{"compound": "germanium disulphide", "space_group": "No. 137", "system": "C_S defect, 1 out of 16", "method": "rev-vdW-DF2", "theoretical HOMO-LUMO energy gap ΔEHL [eV]": 0.120}
{"compound": "InCu2Mn", "space_group": "No. 225", "system": "(110) surface, thickness t = 4.3 Å", "method": "DFT-HSE06", "theoretical E_gap [eV]": 0.00}
{"compound": "HgZn5S3Se3", "space_group": "Pm", "system": "neutral Se vacancy (site 2 of 3), 24-atom cell, from the pure elements", "method": "PET-MAD-S 1.6 (machine-learned potential)", "formation energy [eV]": 3.97}
{"compound": "Sr7Pd2Ag2", "space_group": "Imm2", "method": "r2SCAN+D3(BJ)-ATM", "average DOS within approximately ±0.4 eV of the Fermi level [states/eV per atom]": 0.582}
{"compound": "Ta5Rh4Pd", "space_group": "P4/mmm", "method": "DFT-PBEsol", "V/N [Å^3/atom]": 15.5}
{"compound": "In3BiSe6", "space_group": "No. 11", "system": "(010) surface, thickness t = 4.1 Å", "method": "r2SCAN+rVV10", "conduction band minimum below the vacuum level [eV]": 4.06}
{"compound": "NiYP2", "space_group": "No. 119", "system": "Se_P defect, 1 out of 18", "method": "DFT-r2SCAN", "average DOS within approximately ±0.4 eV of the Fermi level [states/eV per atom]": 0.301}
{"compound": "Zr2Ni2Au", "space_group": "P4/mbm", "method": "DFT-PBEsol", "V/N [Å^3/atom]": 15.9}
{"compound": "LaNiGeN", "space_group": "P4/nmm", "system": "(100) surface, 5.7 Å film", "method": "optB88-vdW", "WF [eV]": 2.88}
{"compound": "AgNaBeSiSe4", "space_group": "No. 82", "method": "DFT-HSE06", "directional harmonic mean hole mass ⟨1/mh*⟩⁻¹ [mₑ]": 1.200}
{"compound": "WTaN", "space_group": "No. 157", "system": "S_N defect (site 2 of 2), 1 out of 9", "method": "MACE-MPA-0 (machine-learned potential)", "substitution energy [eV]": 2.10}
{"compound": "delafossite copper(I) gallium oxide", "space_group": "No. 166", "system": "Mn_Cu defect, dopant: Mn, 25%", "method": "DFT-r2SCAN", "a-axis length [Å]": 2.966, "c-axis length [Å]": 17.37, "mean dopant–neighbour distance over the 2 closest atoms [Å]": 1.897, "lattice volume change on a per-atom basis [%]": 1.267}